Q: What does PET-OMat-S (machine-learned potential) give for MgSnSe<sub>3</sub> (#148)?
A: The B<sub>0</sub> is 52 GPa.

Task: estimate the r2SCAN result for GaAl<sub>2</sub>As<sub>3</sub> (#20).
Answer: theoretical direct band gap 1.805 eV

Task: estimate the rVV10 result for As<sub>2</sub>SnSe<sub>5</sub> (#1).
Answer: mass density 4.472 g/cm3, mean NN distance 2.493 Å, lattice constant a 6.373 Å, unit-cell parameter b 6.715 Å, c-axis length 6.988 Å and avg. NN distance at the As site (3 neighbors) 2.485 Å

Task: estimate the rVV10 result for GeAs<sub>2</sub>Te<sub>4</sub> (#166) (remark: without LO-TO splitting).
Answer: highest Γ-point phonon frequency 179 cm-1

Task: estimate the PBEsol result for GeSi<sub>2</sub> (#141) (P = 1.5 GPa) (remark: doubtful: two programs disagree under PBEsol).
Answer: phonon thermal conductivity along the c-axis at room temperature 45.72 W m⁻¹ K⁻¹

Task: estimate the r2SCAN result for Al<sub>3</sub>NP<sub>2</sub> (#115) (+1.5% [001] uniaxial strain).
Answer: lattice constant a 3.609 Å, c-axis length 15.25 Å, mass density 2.624 g/cm3, mean NN distance 2.167 Å, d<sub>min</sub>(N–first shell) 2.018 Å and maximum first-shell bond length around nitrogen 2.022 Å

Q: What does r2SCAN give for Zn5STe4 (R3m) (+3.38% shear strain between [11-20] and [0001])?
A: The lowest ω<sub>opt</sub>(Γ) (< 0 if imaginary) is 30.87 cm-1.

Q: What does r2SCAN give for Sc<sub>2</sub>ZrN<sub>3</sub> (#164)?
A: The average volume per atom is 11.6 Å³/atom.

Q: What does PBEsol give for ScLaPt<sub>2</sub>Al<sub>2</sub> (#164)?
A: The lowest ω<sub>opt</sub>(Γ) (< 0 if imaginary) is 70.11 cm-1.

Task: estimate the DD-r2SCANH result for ZnCN<sub>2</sub> (#122).
Answer: theoretical direct band gap 6.537 eV

Q: What does Stillinger-Weber (force field) give for Cd<sub>2</sub>Hg<sub>3</sub>Te<sub>5</sub> (#160) (-3% biaxial strain in (0001), no Poisson relaxation) (remark: without LO-TO splitting)?
A: The highest Γ-point phonon frequency is 208 cm-1.

Q: What does r2SCAN give for LaNbSe4 (P2/c)?
A: The average volume per atom is 27.0 Å³/atom.

Q: What does r2SCAN give for BeHF (#24)?
A: The ⟨ε<sub>∞</sub>⟩ is 2.077 and the direction-averaged n(0) is 1.441.

Task: estimate the rVV10 result for PtTeCl<sub>2</sub> (#2).
Answer: modulus of rigidity (Hill average) 15.25 GPa, polycrystalline Young's modulus (Hill) 39.09 GPa and isotropic Poisson ratio (VRH) 0.281

Task: estimate the LDA result for BaPdO3 (P63mc).
Answer: theoretical E<sub>gap</sub> 1.48 eV

Q: What does PBEsol give for Hg<sub>4</sub>CdSe<sub>2</sub>Te<sub>3</sub> (#44)?
A: The lowest ω<sub>opt</sub>(Γ) (< 0 if imaginary) is 16.09 cm-1.